First-principles data

A Cr atom occupying a Sc lattice site in thortveitite (Sc₂Si₂O₇) (1 in 8) was studied in vdW-DF-cx, where its net spin magnetisation per cell equals 3 μ_B and its highest spin moment of any atom equals 2.800 μ_B.